Relaxed structures from a DFT study of SiH2Cl2 adsorbed on Si-terminated Mo3Si(110) precovered with 8.9 Si per nm²

They can include metastable forms and reference structures, such as a clean host or a free molecule. Learned potentials proposed many of the starting structures, and made any amorphous part.

A slab (Cl2H2Mo48Si37), relaxed in rev-vdW-DF2 with the first 32 atoms held:
89
Lattice="11.9807 0 0 -3.9936 11.2955 0 0 0 25" pbc="T T F"
Si 5.99 0 6
Si 9.984 1.412 6
Si 1.997 2.824 6
Si 5.99 4.236 6
Si -1.997 5.648 6
Si 1.997 7.06 6
Si 5.99 8.472 6
Si -1.997 9.884 6
Mo 0.499 0.706 6.865
Mo 3.494 0.706 6.865
Mo -0.499 3.53 6.865
Mo 8.486 3.53 6.865
Mo 4.493 6.354 6.865
Mo 7.488 6.354 6.865
Mo 0.499 9.178 6.865
Mo 3.494 9.178 6.865
Mo 7.987 0.706 7.729
Mo 5.99 2.118 7.729
Mo 3.994 3.53 7.729
Mo 1.997 4.942 7.729
Mo 0 6.354 7.729
Mo -1.997 7.766 7.729
Mo 7.987 9.178 7.729
Mo 5.99 10.589 7.729
Mo 1.498 2.118 8.594
Mo 10.483 2.118 8.594
Mo 6.489 4.942 8.594
Mo 9.485 4.942 8.594
Mo 2.496 7.766 8.594
Mo 5.491 7.766 8.594
Mo -1.498 10.589 8.594
Mo 1.498 10.589 8.594
Si 0.005 0 9.44
Si 3.999 1.404 9.44
Si 3.988 5.655 9.438
Si 7.982 7.06 9.441
Si 0.002 8.479 9.431
Si 3.992 9.877 9.431
Si 7.997 2.825 9.457
Si -0.01 4.234 9.457
Mo 9.458 0.661 10.316
Mo 6.533 0.751 10.316
Mo 5.468 3.475 10.291
Mo 2.519 3.584 10.29
Mo 1.454 6.309 10.315
Mo -1.471 6.398 10.317
Mo -2.534 9.137 10.316
Mo 6.528 9.218 10.316
Mo 2.018 0.736 11.128
Mo 0.001 2.112 11.143
Mo 7.986 4.947 11.142
Mo 5.97 6.325 11.123
Mo 3.995 7.753 11.141
Mo 0 10.602 11.146
Mo 9.983 3.53 11.178
Mo 1.997 9.177 11.162
Mo 4.478 2.047 12.072
Mo 7.622 2.176 12.139
Mo 0.364 4.884 12.137
Mo 3.508 5.012 12.07
Mo 8.42 7.645 12.111
Mo -0.429 7.91 12.077
Mo 4.425 10.446 12.078
Mo 7.555 10.715 12.107
Si 2.084 2.951 12.74
Si 5.901 4.109 12.742
Si 6.074 0.124 12.772
Si 9.964 1.332 12.787
Si -1.978 5.731 12.788
Si 1.916 6.935 12.772
Si 6.081 8.556 12.775
Si -2.087 9.802 12.772
Si 3.324 0.438 13.645
Si 0.873 0.95 13.632
Si 7.113 6.107 13.621
Si 4.662 6.621 13.636
Si 3.243 8.816 13.646
Si -0.485 3.071 13.681
Si 8.468 3.992 13.684
Si 0.755 9.538 13.652
Si 8.051 0.682 14.299
Si -0.06 6.378 14.294
Si -2.081 7.805 14.29
Si 6.085 10.564 14.288
H 7.026 7.855 16.146
Cl 5.828 5.436 17.195
Cl 4.412 8.49 17.223
Si 6.193 7.46 17.31
H 6.832 7.744 18.615

A slab (Cl2H2Mo48Si37), relaxed in rev-vdW-DF2 with the first 32 atoms held:
89
Lattice="11.9807 0 0 -3.9936 11.2955 0 0 0 25" pbc="T T F"
Si 5.99 0 6
Si 9.984 1.412 6
Si 1.997 2.824 6
Si 5.99 4.236 6
Si -1.997 5.648 6
Si 1.997 7.06 6
Si 5.99 8.472 6
Si -1.997 9.884 6
Mo 0.499 0.706 6.865
Mo 3.494 0.706 6.865
Mo -0.499 3.53 6.865
Mo 8.486 3.53 6.865
Mo 4.493 6.354 6.865
Mo 7.488 6.354 6.865
Mo 0.499 9.178 6.865
Mo 3.494 9.178 6.865
Mo 7.987 0.706 7.729
Mo 5.99 2.118 7.729
Mo 3.994 3.53 7.729
Mo 1.997 4.942 7.729
Mo 0 6.354 7.729
Mo -1.997 7.766 7.729
Mo 7.987 9.178 7.729
Mo 5.99 10.589 7.729
Mo 1.498 2.118 8.594
Mo 10.483 2.118 8.594
Mo 6.489 4.942 8.594
Mo 9.485 4.942 8.594
Mo 2.496 7.766 8.594
Mo 5.491 7.766 8.594
Mo -1.498 10.589 8.594
Mo 1.498 10.589 8.594
Si 0.004 -0.001 9.44
Si 3.998 1.403 9.439
Si 3.989 5.656 9.439
Si 7.982 7.061 9.439
Si 0.002 8.479 9.431
Si 3.992 9.876 9.431
Si 7.997 2.825 9.457
Si -0.01 4.234 9.457
Mo 9.458 0.662 10.317
Mo 6.533 0.751 10.316
Mo 5.468 3.475 10.29
Mo 2.519 3.585 10.289
Mo 1.455 6.309 10.316
Mo -1.47 6.399 10.316
Mo -2.535 9.136 10.315
Mo 6.528 9.219 10.316
Mo 2.015 0.733 11.125
Mo 0 2.111 11.143
Mo 7.987 4.95 11.14
Mo 5.971 6.326 11.125
Mo 3.995 7.753 11.146
Mo -0.001 10.601 11.145
Mo 9.984 3.531 11.178
Mo 1.997 9.178 11.165
Mo 4.476 2.046 12.068
Mo 7.622 2.179 12.138
Mo 0.367 4.882 12.137
Mo 3.512 5.012 12.069
Mo 8.422 7.643 12.109
Mo -0.427 7.907 12.076
Mo 4.421 10.447 12.077
Mo 7.552 10.713 12.112
Si 2.086 2.949 12.738
Si 5.903 4.111 12.738
Si 6.071 0.125 12.773
Si 9.963 1.332 12.79
Si -1.976 5.729 12.788
Si 1.916 6.933 12.774
Si 6.08 8.556 12.771
Si -2.09 9.795 12.771
Si 3.313 0.434 13.633
Si 0.871 0.949 13.633
Si 7.114 6.113 13.631
Si 4.67 6.616 13.647
Si -0.478 3.069 13.685
Si 8.464 3.995 13.684
Si 3.251 8.81 13.653
Si 0.75 9.54 13.651
Si 8.043 0.685 14.295
Si -0.056 6.373 14.296
Si -2.081 7.797 14.292
Si 6.075 10.556 14.292
H 5.209 1.997 15.518
Cl 3.038 3.751 16.302
Si 4.844 2.835 16.686
Cl 6.304 4.266 16.933
H 4.715 2.071 17.949

A slab (Cl2H2Mo48Si37), relaxed in rev-vdW-DF2 with the first 32 atoms held:
89
Lattice="11.9807 0 0 -3.9936 11.2955 0 0 0 25" pbc="T T F"
Si 5.99 0 6
Si 9.984 1.412 6
Si 1.997 2.824 6
Si 5.99 4.236 6
Si -1.997 5.648 6
Si 1.997 7.06 6
Si 5.99 8.472 6
Si -1.997 9.884 6
Mo 0.499 0.706 6.865
Mo 3.494 0.706 6.865
Mo -0.499 3.53 6.865
Mo 8.486 3.53 6.865
Mo 4.493 6.354 6.865
Mo 7.488 6.354 6.865
Mo 0.499 9.178 6.865
Mo 3.494 9.178 6.865
Mo 7.987 0.706 7.729
Mo 5.99 2.118 7.729
Mo 3.994 3.53 7.729
Mo 1.997 4.942 7.729
Mo 0 6.354 7.729
Mo -1.997 7.766 7.729
Mo 7.987 9.178 7.729
Mo 5.99 10.589 7.729
Mo 1.498 2.118 8.594
Mo 10.483 2.118 8.594
Mo 6.489 4.942 8.594
Mo 9.485 4.942 8.594
Mo 2.496 7.766 8.594
Mo 5.491 7.766 8.594
Mo -1.498 10.589 8.594
Mo 1.498 10.589 8.594
Si 0.005 -0.001 9.441
Si 3.999 1.404 9.439
Si 3.989 5.656 9.44
Si 7.982 7.061 9.442
Si 0.002 8.48 9.43
Si 3.991 9.876 9.43
Si 7.997 2.826 9.456
Si -0.01 4.233 9.456
Mo 9.459 0.661 10.316
Mo 6.532 0.752 10.314
Mo 5.468 3.476 10.291
Mo 2.519 3.584 10.29
Mo 1.456 6.308 10.315
Mo -1.471 6.399 10.315
Mo -2.536 9.136 10.317
Mo 6.529 9.22 10.316
Mo 2.017 0.735 11.126
Mo 0 2.11 11.143
Mo 7.987 4.95 11.144
Mo 5.971 6.325 11.129
Mo 3.995 7.754 11.146
Mo -0.001 10.602 11.145
Mo 9.984 3.53 11.174
Mo 1.997 9.178 11.163
Mo 4.476 2.047 12.073
Mo 7.621 2.181 12.132
Mo 0.368 4.878 12.133
Mo 3.511 5.012 12.072
Mo 8.424 7.643 12.12
Mo -0.423 7.906 12.072
Mo 4.418 10.45 12.074
Mo 7.55 10.713 12.117
Si 2.085 2.947 12.739
Si 5.902 4.109 12.741
Si 6.07 0.126 12.771
Si 9.96 1.337 12.786
Si -1.972 5.724 12.784
Si 1.917 6.934 12.772
Si 6.078 8.556 12.768
Si -2.084 9.801 12.768
Si 3.324 0.435 13.647
Si 0.876 0.941 13.639
Si 7.113 6.108 13.636
Si 4.662 6.625 13.646
Si -0.478 3.065 13.683
Si 8.472 3.99 13.681
Si 3.248 8.817 13.652
Si 0.743 9.542 13.653
Si 8.031 0.7 14.292
Si -0.04 6.359 14.294
Si -2.044 7.782 14.277
Si 6.05 10.571 14.282
H 7.264 8.166 15.823
Cl -3.103 10.353 16.878
Si 7.645 8.719 17.146
H 6.481 9.151 17.955
Cl 8.668 7.257 18.169

A slab (Cl2H2Mo48Si37), relaxed in rev-vdW-DF2 with the first 32 atoms held:
89
Lattice="11.9807 0 0 -3.9936 11.2955 0 0 0 25" pbc="T T F"
Si 5.99 0 6
Si 9.984 1.412 6
Si 1.997 2.824 6
Si 5.99 4.236 6
Si -1.997 5.648 6
Si 1.997 7.06 6
Si 5.99 8.472 6
Si -1.997 9.884 6
Mo 0.499 0.706 6.865
Mo 3.494 0.706 6.865
Mo -0.499 3.53 6.865
Mo 8.486 3.53 6.865
Mo 4.493 6.354 6.865
Mo 7.488 6.354 6.865
Mo 0.499 9.178 6.865
Mo 3.494 9.178 6.865
Mo 7.987 0.706 7.729
Mo 5.99 2.118 7.729
Mo 3.994 3.53 7.729
Mo 1.997 4.942 7.729
Mo 0 6.354 7.729
Mo -1.997 7.766 7.729
Mo 7.987 9.178 7.729
Mo 5.99 10.589 7.729
Mo 1.498 2.118 8.594
Mo 10.483 2.118 8.594
Mo 6.489 4.942 8.594
Mo 9.485 4.942 8.594
Mo 2.496 7.766 8.594
Mo 5.491 7.766 8.594
Mo -1.498 10.589 8.594
Mo 1.498 10.589 8.594
Si 0.005 -0.001 9.44
Si 3.998 1.403 9.44
Si 3.988 5.656 9.439
Si 7.982 7.06 9.439
Si 0.002 8.479 9.431
Si 3.991 9.876 9.431
Si 7.998 2.825 9.456
Si -0.01 4.234 9.457
Mo 9.458 0.661 10.317
Mo 6.532 0.751 10.316
Mo 5.469 3.475 10.289
Mo 2.519 3.584 10.29
Mo 1.455 6.309 10.316
Mo -1.471 6.399 10.316
Mo -2.536 9.136 10.315
Mo 6.529 9.219 10.316
Mo 2.016 0.734 11.126
Mo 0 2.11 11.143
Mo 7.986 4.949 11.14
Mo 5.971 6.325 11.125
Mo 3.995 7.754 11.146
Mo -0.001 10.601 11.145
Mo 9.984 3.53 11.177
Mo 1.997 9.177 11.165
Mo 4.477 2.049 12.07
Mo 7.623 2.178 12.135
Mo 0.364 4.883 12.134
Mo 3.511 5.013 12.069
Mo 8.421 7.642 12.11
Mo -0.428 7.908 12.075
Mo 4.422 10.447 12.076
Mo 7.553 10.713 12.113
Si 2.084 2.951 12.739
Si 5.902 4.109 12.739
Si 6.073 0.128 12.775
Si 9.965 1.332 12.79
Si -1.978 5.728 12.787
Si 1.915 6.932 12.775
Si 6.08 8.555 12.771
Si -2.089 9.796 12.77
Si 3.326 0.434 13.635
Si 0.879 0.946 13.634
Si 7.112 6.112 13.633
Si 4.666 6.618 13.647
Si -0.474 3.07 13.685
Si 8.465 3.992 13.681
Si 3.248 8.812 13.652
Si 0.748 9.541 13.651
Si 8.043 0.69 14.296
Si -0.06 6.376 14.292
Si -2.084 7.801 14.291
Si 6.072 10.557 14.291
H 3.618 1.689 16.286
Cl 2.554 4.378 16.311
Cl 5.821 3.555 16.475
Si 3.908 2.975 16.969
H 3.817 2.891 18.445

A slab (Cl2H2Mo48Si37), relaxed in rev-vdW-DF2 with the first 32 atoms held:
89
Lattice="11.9807 0 0 -3.9936 11.2955 0 0 0 25" pbc="T T F"
Si 5.99 0 6
Si 9.984 1.412 6
Si 1.997 2.824 6
Si 5.99 4.236 6
Si -1.997 5.648 6
Si 1.997 7.06 6
Si 5.99 8.472 6
Si -1.997 9.884 6
Mo 0.499 0.706 6.865
Mo 3.494 0.706 6.865
Mo -0.499 3.53 6.865
Mo 8.486 3.53 6.865
Mo 4.493 6.354 6.865
Mo 7.488 6.354 6.865
Mo 0.499 9.178 6.865
Mo 3.494 9.178 6.865
Mo 7.987 0.706 7.729
Mo 5.99 2.118 7.729
Mo 3.994 3.53 7.729
Mo 1.997 4.942 7.729
Mo 0 6.354 7.729
Mo -1.997 7.766 7.729
Mo 7.987 9.178 7.729
Mo 5.99 10.589 7.729
Mo 1.498 2.118 8.594
Mo 10.483 2.118 8.594
Mo 6.489 4.942 8.594
Mo 9.485 4.942 8.594
Mo 2.496 7.766 8.594
Mo 5.491 7.766 8.594
Mo -1.498 10.589 8.594
Mo 1.498 10.589 8.594
Si 4 1.404 9.439
Si 3.989 5.656 9.44
Si 7.982 7.06 9.441
Si 0.002 8.479 9.431
Si 3.991 9.876 9.431
Si -3.989 11.294 9.439
Si 7.997 2.826 9.457
Si -0.01 4.235 9.456
Mo 9.458 0.661 10.316
Mo 6.532 0.751 10.316
Mo 5.468 3.476 10.291
Mo 2.519 3.585 10.29
Mo 1.455 6.309 10.316
Mo -1.471 6.399 10.316
Mo -2.535 9.137 10.316
Mo 6.528 9.217 10.315
Mo 2.018 0.736 11.12
Mo 0.001 2.112 11.137
Mo 7.986 4.948 11.144
Mo 5.97 6.324 11.129
Mo 3.994 7.754 11.146
Mo -0.001 10.603 11.146
Mo 9.984 3.53 11.177
Mo 1.996 9.178 11.164
Mo 4.477 2.048 12.072
Mo 7.623 2.176 12.137
Mo 0.365 4.883 12.136
Mo 3.509 5.013 12.072
Mo 8.421 7.643 12.111
Mo -0.429 7.909 12.077
Mo 4.423 10.446 12.077
Mo 7.552 10.711 12.108
Si 2.085 2.951 12.738
Si 5.902 4.109 12.741
Si 6.072 0.124 12.773
Si 9.965 1.329 12.787
Si -1.976 5.731 12.788
Si 1.913 6.935 12.774
Si 6.081 8.555 12.773
Si -2.087 9.802 12.774
Si 3.318 0.443 13.645
Si 0.873 0.946 13.615
Si 7.115 6.11 13.633
Si 4.663 6.621 13.645
Si -0.481 3.068 13.675
Si 8.476 3.989 13.681
Si 3.242 8.817 13.651
Si 0.743 9.544 13.652
Si 8.051 0.682 14.295
Si -0.059 6.372 14.297
Si -2.081 7.802 14.293
Si 6.081 10.551 14.289
H 11.2 1.791 16.708
Cl 1.836 3.032 16.759
Cl -2.775 11.02 17.017
Si 0.502 1.611 17.43
H 0.381 1.75 18.899
